First-principles data

HISS run on α-titanium, rhodium on a lattice site, site fraction 1/36 finished: electronic DOS in a window of about ±0.4 eV centered on the Fermi energy = 0.646 states/eV per atom
HSE run on monoclinic Sn2Si6C7Ge in #8, nitrogen dopant on a carbon site (site 2 of 7), site fraction 1/14 (remark: doubtful: the cell isn't fully relaxed) finished: electronic DOS in a window of about ±0.4 eV centered on the Fermi energy = 0.093 states/eV per atom
r²SCAN run on trigonal YGaGe in #156, neutral missing yttrium atom, 24-atom host supercell finished: electronic DOS in a window of about ±0.4 eV centered on the Fermi energy = 0.266 states/eV per atom
r²SCAN run on hexagonal Mo2P3 in #187, arsenic dopant on a phosphorus site (6-fold site), site fraction 1/21 finished: electronic DOS in a window of about ±0.4 eV centered on the Fermi energy = 0.202 states/eV per atom
DFT-LDA run on tetragonal ScPt2Ag in #139, tantalum dopant on a scandium site, site fraction 1/8 finished: electronic DOS in a window of about ±0.4 eV centered on the Fermi energy = 0.371 states/eV per atom
r2SCAN+rVV10 run on triclinic ordered TiTa0.75Nb0.25C2 in #2, sulfur dopant on a carbon site (site 4 of 4), site fraction 1/16 finished: electronic DOS in a window of about ±0.4 eV centered on the Fermi energy = 0.313 states/eV per atom
HSE run on trigonal Ti3Ta4SiC4 in #156, neutral silicon on the carbon site (site 2 of 4), 48-atom host supercell finished: electronic DOS in a window of about ±0.4 eV centered on the Fermi energy = 0.383 states/eV per atom
r2SCAN+rVV10 run on Hf2ZrTi3N6 in Cm, Bi substituting for Ti (site 3 of 3), 16.7% Bi finished: electronic DOS in a window of about ±0.4 eV centered on the Fermi energy = 0.368 states/eV per atom
GGA-PBEsol run on monoclinic Ta2NbRu4Co5 in #6, neutral missing cobalt atom (next to 4 Co, 2 Nb, 4 Ru and 2 Ta), 24-atom host supercell finished: electronic DOS in a window of about ±0.4 eV centered on the Fermi energy = 1.127 states/eV per atom
GGA-PBEsol run on Hf2AlN in R-3m, neutral Hf vacancy, 28-atom cell finished: electronic DOS in a window of about ±0.4 eV centered on the Fermi energy = 0.344 states/eV per atom
DFT-LDA run on trigonal K3Ta2PbO9 in #164 finished: electronic DOS in a window of about ±0.4 eV centered on the Fermi energy = 0.442 states/eV per atom
GGA-PBEsol run on YCo2Si2 in I4/mmm, Fe substituting for Co, 10% Fe finished: electronic DOS in a window of about ±0.4 eV centered on the Fermi energy = 0.582 states/eV per atom
GGA-PBEsol run on cubic MgFe2 in #227, lead dopant on a magnesium site, site fraction 1/8 finished: electronic DOS in a window of about ±0.4 eV centered on the Fermi energy = 0.988 states/eV per atom, spin polarisation in the vicinity of the Fermi level = -15.58 %, total spin moment m_s of the cell = 26.82 Bohr magnetons, maximum local spin moment = 1.806 Bohr magnetons
vdW-DF-C09 run on Ti2Sn in P63/mmc finished: electronic DOS in a window of about ±0.4 eV centered on the Fermi energy = 0.921 states/eV per atom
rev-vdW-DF2 run on monoclinic PdNb2Te4Se2 in #8 finished: electronic DOS in a window of about ±0.4 eV centered on the Fermi energy = 0.287 states/eV per atom
optB88-vdW run on tetragonal La2Ni3ZnSi4 in #115, neutral silicon on the nickel site (4-fold site), 30-atom host supercell finished: electronic DOS in a window of about ±0.4 eV centered on the Fermi energy = 0.360 states/eV per atom
GGA-PBEsol run on Fe13Co3 in P4/mmm, neutral Fe-on-Co antisite (site 1 of 3), 32-atom cell finished: electronic DOS in a window of about ±0.4 eV centered on the Fermi energy = 0.837 states/eV per atom, spin polarisation in the vicinity of the Fermi level = 20.12 %, total spin moment m_s of the cell = 71.57 Bohr magnetons, maximum local spin moment = 2.477 Bohr magnetons
GGA-PBEsol run on rhombohedral BaPd2Bi3 in #166 finished: electronic DOS in a window of about ±0.4 eV centered on the Fermi energy = 0.400 states/eV per atom
DFT-LDA run on rhombohedral MgHf2C in #160, chlorine dopant on a carbon site, site fraction 1/7 finished: electronic DOS in a window of about ±0.4 eV centered on the Fermi energy = 0.634 states/eV per atom
WC run on Fe6SiGe in P4/mmm finished: electronic DOS in a window of about ±0.4 eV centered on the Fermi energy = 0.860 states/eV per atom, spin polarisation in the vicinity of the Fermi level = 4.48 %, maximum local spin moment = 2.575 Bohr magnetons
HISS run on tetragonal ordered In0.5Ga0.5Cu in #123 finished: electronic DOS in a window of about ±0.4 eV centered on the Fermi energy = 0.252 states/eV per atom
rev-vdW-DF2 run on rhombohedral V2NbTa2C5 in #166 (remark: doubtful: the cells may differ in a second way, such as a distortion that only some of them made, so their differences needn't come from the stated change) finished: electronic DOS in a window of about ±0.4 eV centered on the Fermi energy = 0.426 states/eV per atom
r²SCAN run on monoclinic Y6AsSe5 in #12, neutral missing selenium atom (site 2 of 3), 36-atom host supercell finished: electronic DOS in a window of about ±0.4 eV centered on the Fermi energy = 0.469 states/eV per atom
MS0 run on LaThPt4Si4 in Cmmm (remark: doubtful: it relaxed to a cell whose proportions differ from the given one's by over 8%) finished: electronic DOS in a window of about ±0.4 eV centered on the Fermi energy = 0.445 states/eV per atom, ThPt2Si2–LaPt2Si2 mixing energy (I4/mmm endmembers as reference) = -3.098 meV atom⁻¹